ReRh2 [Cmcm], -2% biaxial strain in the (010) plane | BEEF-vdW | theoretical energy band gap: 0.00 eV
In5AlP2As4 [R3] | SCAN+rVV10 | theoretical energy band gap: 0.75 eV
Ca2Ti2SnSiO10 [C2], +0.75% biaxial strain in the (010) plane | HSE | volume per atom: 12.5 Å³ per atom
zinc blende ZnTe, (001)-plane biaxial strain: -1.5% | bond-order (force field) | E_strain: 2.713 meV/atom | mean in-plane normal stress in the tension-positive convention: -1.076 GPa